Within PBEsol+DMFT, MnCu2Sn (space group I4/mmm, No. 139) (remark: not the ground state) is found to have a largest screened d-shell local moment in the paramagnetic phase of 3.297 μB and a largest equal-time local magnetic moment of any d shell of 3.461 μB.

Co3Ni (space group P63/mmc) (-2.4% uniaxial strain along [1-100]) was studied in PBEsol+DMFT, where its largest screened d-shell local moment in the paramagnetic phase equals 0.853 μB, its largest equal-time local magnetic moment of any d shell equals 1.621 μB and its quasiparticle mass renormalisation equals 2.287.

Within PBEsol+DMFT, Ni3Co3Ga2 (space group Pmmm) is found to have a largest screened d-shell local moment in the paramagnetic phase of 0.919 μB, a largest equal-time local magnetic moment of any d shell of 1.610 μB and a quasiparticle mass renormalisation of 2.286.

VTi5C6 (space group C2/m) (+1.5% biaxial strain in the (100) plane) was studied in PBEsol+DMFT, where its largest screened d-shell local moment in the paramagnetic phase equals 0.060 μB, its largest equal-time local magnetic moment of any d shell equals 1.706 μB and its quasiparticle mass renormalisation equals 1.092.